Simulation summary

We ran HSE06 on CsLa12Zn6Ge5AsO13 (Pm) and found that its calculated electronic band gap is 0.44 eV.
We ran derived from HSE06, and from the study of doping limits (r2SCAN, against HSE06's band edges) on AlSi23C23N (Cm) and found that its energy difference between the n-type and p-type doping limits is 1.26 eV.
We ran r2SCAN+rVV10 on tetragonal ordered LiPt2Ge0.5Si0.5 (No. 123) and found that its net magnetic moment μ is 0.00 Bohr magnetons per atom.
When the (11-20) surface of ReSi3P3 (R3m) is calculated with r2SCAN, the γ_surf is 1.16 J m-2.
When TeS2 (Pbca) is calculated with rev-vdW-DF2, the ρ is 3.77 g/cm³.
When the (210) surface plane of tetragonal V2CuGa4 (No. 127) is calculated with r2SCAN, the γ_surf is 1.63 J m-2.
We ran r2SCAN on rutile-type ZrO2 and found that its E_ST (hole) is 0.31 eV and its hole polaron level above the VBM is 1.55 eV.
We ran r2SCAN+rVV10 on a neutral vacant oxygen site in monoclinic Li2C5O5·2H2O (No. 15) (O-rich conditions) and found that its ΔE_f is 3.93 eV.
When the (001) surface plane of monoclinic LiMgNiZn3 (No. 5) is calculated with r2SCAN (remark: on (001), next to Li, Ni and Zn), the r2SCAN energy of H2 fragments coadsorbed on neighboring sites is -0.50 eV.
When the (100) surface plane of tetragonal Ta10NbPd (No. 123) is calculated with PET-MAD, on structures that it relaxed and DFT didn't (remark: on the Ta5Pd side of (100), with the saddle 0.57 eV below the gas), the dissociative adsorption barrier of gas-phase H2O (MLIP, on MLIP-relaxed structures) is 0.00 eV.
When Sr3Y8CrF32 (Pm) is calculated with r2SCAN0, the ρ is 4.79 g/cm³.
When the (110) surface plane of cubic VCoRuGa (No. 216) is calculated with RPBE, the energy of hydrogen adsorption with the revised Perdew–Burke–Ernzerhof (RPBE) functional is -0.59 eV.
We ran r2SCAN+rVV10 on PbBi4S7 (P-3m1) and found that its bulk modulus B is 37 GPa.
When triclinic Bi3Ge5O12(BO3)(TeO3) (No. 1) is calculated with r2SCANh, the calculated minimum direct band gap is 4.80 eV and the ρ is 5.72 g/cm³.
We ran r2SCAN on cubic ScReIr6 (No. 225) and found that its net magnetic moment μ is 0.00 Bohr magnetons per atom.
We ran r2SCAN on the (331) surface plane of cubic ordered CoGa0.5Al0.5 (No. 225) and found that its WF is 4.68 eV.
When cubic ordered K0.25Na0.75MgH3 (No. 204) is calculated with r2SCAN, the bulk modulus B is 40 GPa.
When orthorhombic Zr15WN16 (No. 65) is calculated with r2SCAN, the ρ is 7.73 g/cm³, the cohesive energy per atom is 7.12 eV per atom and the DOS(E_F) is 0.28 per eV per atom.
We ran r2SCAN on the (110) surface of Mg2SiO4 (Fd-3m) and found that its γ_surf is 1.91 J m-2.
When hexagonal Ba9Ge3N10 (No. 176) (compare: mixture) is calculated with LDA, the LDA equilibrium volume is 20.36 Å3/atom and the formation energy in the local density approximation is -0.752 eV per atom.
When the (100) surface of Ti2RuCu (P4/mmm) (sites: 2) is calculated with RPA, on RPBE's structures, the RPA adsorption energy of CO is -1.90 eV.
When the (100) surface plane of tetragonal SrAl2Te4 (No. 97) is calculated with r2SCAN, the valence band maximum below the vacuum level is 5.83 eV.
When Pb2CdS3 (P21/m) is calculated with DD-r2SCANH with spin-orbit coupling, the calculated electronic band gap is 1.31 eV.
We ran r2SCAN on tetragonal Rh2HfSn (No. 139) and found that its bulk modulus B is 197 GPa.